Calculated properties

crystal & space group & functional & result \\
\hline
Li$_2$C$_2$O$_4$ & P2$_1$/c & r2SCAN & rms vibrational amplitude of Li in the a direction at 298 K 0.182 Å; rms vibrational amplitude of Li in the b direction at 298 K 0.133 Å; Li c-axis RMS displacement at 298 K 0.120 Å; rms vibrational amplitude of C in the a direction at 298 K 0.112 Å; rms vibrational amplitude of C in the b direction at 298 K 0.096 Å; C c-axis RMS displacement at 298 K 0.094 Å \\
MgSiAsP & Cc & r2SCAN & rms vibrational amplitude of Mg in the a direction at 298 K 0.105 Å; rms vibrational amplitude of Mg in the b direction at 298 K 0.104 Å; Mg c-axis RMS displacement at 298 K 0.118 Å; rms vibrational amplitude of Si in the a direction at 298 K 0.087 Å; rms vibrational amplitude of Si in the b direction at 298 K 0.086 Å; Si c-axis RMS displacement at 298 K 0.085 Å \\
SrP & P-62m & r2SCAN+rVV10 & Sr c-axis RMS displacement at 298 K 0.093 Å; rms displacement of Sr perpendicular to c at 298 K 0.093 Å; P c-axis RMS displacement at 298 K 0.090 Å; rms displacement of P perpendicular to c at 298 K 0.098 Å \\
CdGe$_2$O$_5$ & P-1 & r2SCAN & rms vibrational amplitude of O in the a direction at 298 K 0.078 Å; rms vibrational amplitude of O in the b direction at 298 K 0.081 Å; O c-axis RMS displacement at 298 K 0.082 Å \\
Sr$_2$BN$_2$Cl & Pnma & r2SCAN & rms vibrational amplitude of N in the a direction at 298 K 0.119 Å; rms vibrational amplitude of N in the b direction at 298 K 0.111 Å; N c-axis RMS displacement at 298 K 0.106 Å; rms vibrational amplitude of Cl in the a direction at 298 K 0.124 Å; rms vibrational amplitude of Cl in the b direction at 298 K 0.116 Å; Cl c-axis RMS displacement at 298 K 0.116 Å \\
SrAg$_2$Se$_2$ & P-3m1 & r2SCAN+rVV10 & Ag c-axis RMS displacement at 298 K 0.145 Å; rms displacement of Ag perpendicular to c at 298 K 0.154 Å; Sr c-axis RMS displacement at 298 K 0.110 Å; rms displacement of Sr perpendicular to c at 298 K 0.105 Å; Se c-axis RMS displacement at 298 K 0.106 Å; rms displacement of Se perpendicular to c at 298 K 0.108 Å \\
NaGaO$_2$ & Pna2$_1$ & r2SCAN & rms vibrational amplitude of Na in the a direction at 298 K 0.119 Å; rms vibrational amplitude of Na in the b direction at 298 K 0.100 Å; Na c-axis RMS displacement at 298 K 0.124 Å; rms vibrational amplitude of Ga in the a direction at 298 K 0.079 Å; rms vibrational amplitude of Ga in the b direction at 298 K 0.076 Å; Ga c-axis RMS displacement at 298 K 0.081 Å \\
Rb4La3CeSe8 & R-3m & r2SCAN+rVV10 & Rb c-axis RMS displacement at 298 K 0.119 Å; rms displacement of Rb perpendicular to c at 298 K 0.140 Å; La c-axis RMS displacement at 298 K 0.109 Å; rms displacement of La perpendicular to c at 298 K 0.090 Å; Ce c-axis RMS displacement at 298 K 0.108 Å; rms displacement of Ce perpendicular to c at 298 K 0.090 Å \\
K$_3$MoO(SH)S$_3$ & Pmn2$_1$ & r2SCAN+rVV10 & rms vibrational amplitude of K in the a direction at 298 K 0.148 Å; rms vibrational amplitude of K in the b direction at 298 K 0.155 Å; K c-axis RMS displacement at 298 K 0.160 Å; rms vibrational amplitude of Mo in the a direction at 298 K 0.117 Å; rms vibrational amplitude of Mo in the b direction at 298 K 0.122 Å; Mo c-axis RMS displacement at 298 K 0.115 Å \\
BaSi$_6$N$_8$ & Imm2 & r2SCAN & rms vibrational amplitude of Ba in the a direction at 298 K 0.086 Å; rms vibrational amplitude of Ba in the b direction at 298 K 0.084 Å; Ba c-axis RMS displacement at 298 K 0.089 Å; rms vibrational amplitude of Si in the a direction at 298 K 0.053 Å; rms vibrational amplitude of Si in the b direction at 298 K 0.055 Å; Si c-axis RMS displacement at 298 K 0.051 Å \\
LiMn$_3$(HSeO$_3$)$_6$(SeO$_3$)$_2$ & R-3 & r2SCAN+U & Li c-axis RMS displacement at 298 K 0.153 Å; rms displacement of Li perpendicular to c at 298 K 0.138 Å; Mn c-axis RMS displacement at 298 K 0.098 Å; rms displacement of Mn perpendicular to c at 298 K 0.089 Å; H c-axis RMS displacement at 298 K 0.175 Å; rms displacement of H perpendicular to c at 298 K 0.159 Å \\
3R-Nb$_2$CS$_2$ & - & r2SCAN+rVV10 & Nb c-axis RMS displacement at 298 K 0.073 Å; rms displacement of Nb perpendicular to c at 298 K 0.066 Å; C c-axis RMS displacement at 298 K 0.080 Å; rms displacement of C perpendicular to c at 298 K 0.068 Å; S c-axis RMS displacement at 298 K 0.075 Å; rms displacement of S perpendicular to c at 298 K 0.073 Å \\